## scandium gallium aluminum nitride Sc$_3$GaAl$_2$N$_6$ (Cm, monoclinic), -0.8% uniaxial strain along [001]
DFT (r2SCAN) results
largest Sc–ligand distance in the first coordination shell: 2.461 Å
mean transverse strain ε$_{trans}$: 0.188 %